r2SCAN+rVV10 gives C26H26F2O2Ti (C2) a mean Bader charge (Ti) of 2.04 e, a mean Bader charge (H) of 0.07 e, a mean Bader charge (C) of 0.00 e, a mean Bader charge (O) of -1.17 e and a mean Bader charge (F) of -0.72 e.